Calculated properties

DD-PBE0 on HSE06 geometries gives an oxygen–zirconium divacancy (Va_{O}–Va_{Zr}) in monoclinic zirconium dioxide (space group P2₁/c, #14) (charge -1, spin 1/2, on the O site with 3 Zr at a mean 2.09 Å, about C1 symmetry, nucleus: Zr with 7 O at 2.04 to 2.28 Å, 4.55 Å from the atom with the most spin) (remark: this charge is never the stable one) a ⁹¹Zr quadrupole coupling constant CQ of -23.6 MHz and a N↑ − N↓ in the atom's Voronoi cell of 0.000 electrons.